With rev-vdW-DF2//r2SCAN+rVV10, we obtain for a full inhibitor layer of diethyl disulfide (bound by Et2S2 → 2 C2H5S*) on bare Ru(0001) (1.57 nm² cell, 2.5 molecules per nm²) (remark: r2SCAN+rVV10 missed its lab check on layers' densities and losses) a mean reaction energy per molecule of -4.46 eV and a reaction energy of re-inserting the least stable molecule into the layer of -3.98 eV.
Calculations on a full inhibitor layer of aniline (bound by aniline + F* → C6H6N* + HF) on amorphous SiO2 with 4.1 F per nm² (1.45 nm² cell, 3.4 molecules per nm²) with rev-vdW-DF2//r2SCAN+rVV10 (remark: r2SCAN+rVV10 missed its lab check on layers' densities and losses; one patch of a glass that a learned potential made; the full layer is unfavourable at 200 °C and 100 Pa; the slab has a lower form; this layer may not form) yield a mean reaction energy per molecule of 0.47 eV and a reaction energy of re-inserting the least stable molecule into the layer of 0.46 eV.
With r2SCAN+rVV10, we obtain for a full inhibitor layer of hexanethiol (bound by HexSH + OH* → C6H13S* + H2O) on amorphous HfO₂ with 6.7 OH per 100 Å² of surface (1.19 nm² cell, 4.2 molecules per nm²) (remark: this method missed its lab check on layers' densities and losses; one patch of a glass that a learned potential made; the full layer is unfavourable at 200 °C and 100 Pa) a mean reaction energy per molecule of -0.12 eV and a reaction energy of re-inserting the least stable molecule into the layer of 0.08 eV.
With optB88-vdW//r2SCAN+rVV10, we obtain for a full inhibitor layer of (diethylamino)trimethylsilane (bound by SiMe3(NEt2) → SiC7H18N* + ½ H2) on pristine Cu(111) (1.48 nm² cell, 1.3 molecules per nm²) (remark: r2SCAN+rVV10 missed its lab check on layers' densities and losses; the full layer is unfavourable at 200 °C and 100 Pa; this layer may not form) a mean reaction energy per molecule of -0.15 eV and a reaction energy of re-inserting the least stable molecule into the layer of -0.08 eV.
Calculations on a full inhibitor layer of ethanethiol (bound by EtSH → C2H5S* + ½ H2) on pristine W(110) (1.48 nm² cell, 6.1 molecules per nm²) with r2SCAN+rVV10 (remark: this method missed its lab check on layers' densities and losses; the full layer's count is a toss-up) yield a mean reaction energy per molecule of -2.43 eV and a reaction energy of re-inserting the least stable molecule into the layer of -2.28 eV.
With HSE06-D3(BJ)//r2SCAN+rVV10, we obtain for a full inhibitor layer of octylphosphonic acid (bound by OctPO3H2 → OctPO3H2*) on amorphous Al₂O₃ with 7.2 OH per 100 Å² of surface (1.11 nm² cell, 4.5 molecules per nm²) (remark: r2SCAN+rVV10 missed its lab check on layers' densities and losses; one patch of a glass that a learned potential made; some protons have moved; the slab has a lower form) a mean reaction energy per molecule of -2.32 eV and a reaction energy of re-inserting the least stable molecule into the layer of -1.93 eV.
Calculations on a full inhibitor layer of chlorotrimethylsilane (bound by SiMe3Cl + H* → SiC3H9* + HCl) on amorphous Si3N4 with 4.3 NH2 and 4.3 NH per nm² (1.16 nm² cell, 2.6 molecules per nm²) with ωB97M-V//r2SCAN+rVV10 (remark: r2SCAN+rVV10 missed its lab check on layers' densities and losses; one patch of a glass that a learned potential made; the full layer is unfavourable at 200 °C and 100 Pa; the slab has a lower form; this layer may not form) yield a mean reaction energy per molecule of 0.17 eV and a reaction energy of re-inserting the least stable molecule into the layer of 0.41 eV.
With RPBE//r2SCAN+rVV10, we obtain for a full inhibitor layer of butanethiol (bound by BuSH → C4H9S* + ½ H2) on bare TiN(100) (1.78 nm² cell, 5.6 molecules per nm²) (remark: r2SCAN+rVV10 missed its lab check on layers' densities and losses; its electronic state is in doubt) a mean reaction energy per molecule of 0.09 eV and a reaction energy of re-inserting the least stable molecule into the layer of 1.21 eV.